Calculated properties

TaMoCuAl8 in Cm, neutral Cu-on-Al antisite (next to 7 Al, 3 Cu and 2 Mo), 33-atom cell
functional: r2SCAN meta-GGA
remark: doubtful: the average over energy may be far from the value at the Fermi level itself, and can even change the other way
density of states within about 0.4 eV of the Fermi level: 0.247 states/eV per atom

tetragonal TaVW$_{4}$ in P4/mmm, No. 123
functional: HSE06 hybrid DFT
density of states within about 0.4 eV of the Fermi level: 0.420 states/eV per atom

Pt3Se4Te2 in R3, Br substituting for Te (site 2 of 2), 1 in 8
functional: rev-vdW-DF2
density of states within about 0.4 eV of the Fermi level: 0.388 states/eV per atom

CuAgV2O6 in #71
functional: mBEEF
density of states within about 0.4 eV of the Fermi level: 0.356 states/eV per atom

TaNb2WCo8 in P3m1, neutral Co vacancy (site 2 of 4), 36-atom cell
functional: r2SCAN+rVV10
density of states within about 0.4 eV of the Fermi level: 1.155 states/eV per atom
spin polarisation near the Fermi level: -19.31 %
net spin moment of the cell: 34.7 μB
largest spin moment on one atom: 1.690 μB

Ti$_{2}$Cr$_{2}$AlC$_{3}$ MAX phase
functional: DFT (PBEsol)
density of states within about 0.4 eV of the Fermi level: 0.556 states/eV per atom
spin polarisation near the Fermi level: 18.52 %
largest spin moment on one atom: 0.790 μB

triclinic LaAu$_{3}$As$_{2}$ in P-1, No. 2
functional: DFT (PBEsol)
density of states within about 0.4 eV of the Fermi level: 0.211 states/eV per atom

L12 Ni$_{3}$Sn, $\mathrm{Ti_{Sn}}$, with 12.5% titanium
functional: DFT (PBEsol)
density of states within about 0.4 eV of the Fermi level: 0.789 states/eV per atom

tetragonal ZrNi$_{2}$Si$_{2}$ in I4/mmm, No. 139
functional: HSE06 hybrid DFT
density of states within about 0.4 eV of the Fermi level: 0.393 states/eV per atom

Cr3Si-type Nb$_{3}$Rh, $\mathrm{Co_{Nb}}$, 1/24 substitution
functional: HSE06 hybrid DFT
density of states within about 0.4 eV of the Fermi level: 0.573 states/eV per atom

AuAg15In4 in P4/mmm
functional: r2SCAN meta-GGA
density of states within about 0.4 eV of the Fermi level: 0.290 states/eV per atom

cubic CaRh$_{3}$O$_{4}$ in Pm-3n, No. 223
functional: TM
density of states within about 0.4 eV of the Fermi level: 0.885 states/eV per atom

Si7C3 in Cm, Sb substituting for Si (site 4 of 7), 1 in 21
functional: SG4
density of states within about 0.4 eV of the Fermi level: 0.167 states/eV per atom

ScMoNi6 in Pmm2, Mn substituting for Mo, 1 in 4
functional: DFT (PBEsol)
density of states within about 0.4 eV of the Fermi level: 0.907 states/eV per atom
spin polarisation near the Fermi level: 1.12 %
net spin moment of the cell: 3.969 μB
largest spin moment on one atom: 3.007 μB

cubic Hf$_{6}$PtBi in Pm-3, No. 200, $\mathrm{Pd_{Pt}}$, 1/4 substitution
functional: r2SCAN meta-GGA
density of states within about 0.4 eV of the Fermi level: 0.790 states/eV per atom

rhombohedral Ti$_{8}$CN$_{4}$ in R-3m, No. 166, $\mathrm{V_{N}}^{×}$ (site 1 of 2), 26-atom host supercell
functional: HSE06 hybrid DFT
density of states within about 0.4 eV of the Fermi level: 0.454 states/eV per atom

tetragonal MgScPd$_{4}$Ga$_{2}$ in P4/mmm, No. 123
functional: r2SCAN meta-GGA
density of states within about 0.4 eV of the Fermi level: 0.441 states/eV per atom

tetragonal ScHfCoZn in P4mm, No. 99, $\mathrm{Zr_{Hf}}$, with 12.5% zirconium
functional: r2SCAN meta-GGA
density of states within about 0.4 eV of the Fermi level: 0.553 states/eV per atom
spin polarisation near the Fermi level: 16.39 %

tetragonal CrAu$_{6}$In in P4/mmm, No. 123, $\mathrm{Cr_{In}}^{×}$, 32-atom host supercell
functional: HSE12s
remark: not the ground state
density of states within about 0.4 eV of the Fermi level: 0.285 states/eV per atom
spin polarisation near the Fermi level: 2.65 %
net spin moment of the cell: 22.98 μB
largest spin moment on one atom: 4.298 μB

cubic Zr$_{6}$AuSn in Pm-3, No. 200, $\mathrm{Bi_{Sn}}$, 1/4 substitution
functional: r2SCAN meta-GGA
density of states within about 0.4 eV of the Fermi level: 0.793 states/eV per atom

orthorhombic CaVO3 in Pnma, Au substituting for V, 1 in 8
functional: r2SCAN meta-GGA
density of states within about 0.4 eV of the Fermi level: 0.306 states/eV per atom

tetragonal PdCuIn$_{4}$ in I422, No. 97
functional: AM05
density of states within about 0.4 eV of the Fermi level: 0.388 states/eV per atom

FeAl2 in Fd-3m
functional: HISS
density of states within about 0.4 eV of the Fermi level: 0.268 states/eV per atom

tetragonal HfMoN in P4/nmm, No. 129, $\mathrm{Zr_{Hf}}$, with 12.5% zirconium
functional: DFT (PBEsol)
density of states within about 0.4 eV of the Fermi level: 0.415 states/eV per atom

tetragonal Ba$_{2}$In$_{7}$Al in P-4m2, No. 115, $\mathrm{H_{i}}^{×}$, 40-atom host supercell
functional: DFT (PBEsol)
density of states within about 0.4 eV of the Fermi level: 0.299 states/eV per atom

NbSi4C5 in I-4m2, neutral C-on-Si antisite (site 2 of 2), 50-atom cell
functional: BLYP
density of states within about 0.4 eV of the Fermi level: 0.261 states/eV per atom

tetragonal LaSc$_{2}$In$_{3}$ in P4/mmm, No. 123, $\mathrm{Ti_{Sc}}$, 1/8 substitution
functional: HSE06 hybrid DFT
density of states within about 0.4 eV of the Fermi level: 0.594 states/eV per atom

trigonal Ru$_{9}$Ir$_{7}$ in P3m1, No. 156
functional: BEEF-vdW
density of states within about 0.4 eV of the Fermi level: 0.960 states/eV per atom

Pt2Pd5 in C2/m, neutral Pd vacancy (next to 9 Pd and 3 Pt), 28-atom cell
functional: r2SCAN meta-GGA
density of states within about 0.4 eV of the Fermi level: 1.559 states/eV per atom

purple plague (AuAl$_{2}$)
functional: rMGGAC
density of states within about 0.4 eV of the Fermi level: 0.287 states/eV per atom

rhombohedral SrLa$_{3}$Rh$_{8}$ in R3m, No. 160, $\mathrm{V_{Rh}}^{×}$ (site 4 of 4), 36-atom host supercell
functional: r2SCAN meta-GGA
density of states within about 0.4 eV of the Fermi level: 0.702 states/eV per atom

tetragonal Hf$_{2}$Pt$_{9}$Sb in P4/mmm, No. 123
functional: DFT (PBEsol)
density of states within about 0.4 eV of the Fermi level: 0.406 states/eV per atom